DFT results

formula	space group	system	method	result
Ge2O8SiSn	Imm2	-	rigid-ion Morse (force field)	cell volume per atom 9.8 Å3/atom
gallium tantalum niobium oxide Ga2TaNbO8	Cmmm	at 6 gigapascals	PBEsol	cell volume per atom 10.6 Å3/atom
C2H6S2	P212121	under +3% shear between [100] and [010]	r²SCAN+D3(BJ)	CBM effective mass 1.40 m_0
Cs5AuO2Te	P4/mmm	-0.75% uniaxial strain along [001]	PBEsol	median optical excitation energy 5.451 eV; E_strained − E_unstrained 0.295 meV/atom; uniaxial stress (tension positive) -0.311 GPa
silver chromium tantalum sulfide Ag2Cr3TaS8	R-3m	parallel spin alignment	LDA	maximum local spin moment 2.547 μB
Ag-Sn compound Ag5Sn2	P-1	-	r2SCAN	formation energy from the elements 0.07 eV/atom
C16H11ClO	P1	-	rVV10	formation energy from the elements -0.15 eV/atom
rhombohedral sulphur	-	+0.75% (0001) biaxial strain	r²SCAN+D3(BJ)	CBM effective mass 0.97 m_0